First-principles data

Lu5Tl3 (P63/mcm), r2SCAN structure | r2SCAN+SOC | ρλ along the a axis at constant λ: 37.1 ×10⁻¹⁶ Ω m² | ρλ along the c axis at constant λ: 31.0 ×10⁻¹⁶ Ω m² | resistivity × mean free path (constant MFP, based on direction-averaged conductivity): 34.8 ×10⁻¹⁶ Ω m²
amorphous SiO2 with 4.1 OH/nm², band of the skeletal bend at CH bonded to two C (the 2nd highest in wavenumber of 3 such; one mode per cell) at the reacting site after the step O-H* + SiPh(OMe)3 → O-SiPh(OMe)2* + MeOH, cell area 1.5 nm² | r2SCAN+rVV10 (remark: one small patch, and a learned potential made the glass; the product may have lower forms) | weight of the assigned motion in the band: 70 %
gaseous Ga(SiH3)3, name: tris(silyl)gallium | r2SCAN-D4//ωB97X-D3(BJ) (remark: not checked against measurements) | vertical ionization energy: 8.82 eV | adiabatic IP: 8.09 eV | electron affinity at the fixed neutral geometry: 1.31 eV | adiabatic EA: 1.60 eV | vertical detachment energy of the anion: 2.10 eV
monoclinic InGaZnO4 (indium gallium zinc oxide) (P2/m, monoclinic), vacancy–gallium complex (V(O)–Ga(Zn)), cation-ordered structure, O site coordinated by 2 Ga + 2 Zn, average distance 1.99 Å, total magnetic moment 1 μB for q = +2 and 0 μB for q = +1, metastable configuration for q = +2 | HSE06 (remark: one charge is never the lowest (negative U); the pair isn't bound at some charges; such energies were too low in their lab check) | vertical optical emission energy, conduction band to defect, charge +2 before capture: 0.27 eV | vertical photoionization energy for electron emission from charge state +1: 2.67 eV | vertical PL energy, valence band hole captured by the defect at q = +1: 0.35 eV | optical ionization energy (vertical) for hole detrapping from charge +2: 2.75 eV
clean tungsten (110) surface, reaction Mo(NtBu)2(NMe2)2 → Mo(NtBu)2(NMe2)* + NMe2* (Mo(NtBu)2(NMe2)2 = bis(tert-butylimido)bis(dimethylamido)molybdenum) at a full inhibitor layer of aniline (bound by aniline → C6H6N* + ½ H2; 2.0 per nm²), less one molecule per cell,, 1.48 nm² supercell | r2SCAN+rVV10 | length of the reacting Mo–N bond in the transition-state structure: 2.44 Å | length of the reacting Mo–W bond in the transition-state structure: 2.85 Å | length of the reacting N–W bond in the transition-state structure: 3.11 Å
Pt diffusion in fcc Cu (bulk) | r2SCAN (remark: this method missed its lab check) | vacancy-mediated migration barrier of substitutional Pt on Cu sites, as an Pt–vacancy pair: 1.19 eV
Si dangling bond (backed by three O) near the interface of nitrided SiO2 on Si0.75Ge0.25(110) strained to Si, within non-crystalline SiO2, 6.1 Å from interface no. 1 | TASK (remark: one site in one model; the same calculation in HSE06 missed its lab check) | disproportionation energy U_eff for 2 D^q → D^(q+1) + D^(q−1), q = 0: 2.07 eV
dissociation of adsorbed Ta(CH3OH)(CH3O)2(NH) to adsorbed Ta(CH3O)2(NH) and CH3OH on N-terminated ε-TaN(10-11) | RPBE//rev-vdW-DF2 (remark: this method puts whole depositions too far uphill) | reaction energy at infinite separation of the adsorbed species: -0.74 eV